Crystal	Space group	Case	Theory	QTAIM charge of the Si atom with the defect in the +1 charge state [e]
MgAl2O4 spinel	Fd-3m	Si on Al's site	DFT (r2SCAN)	3.32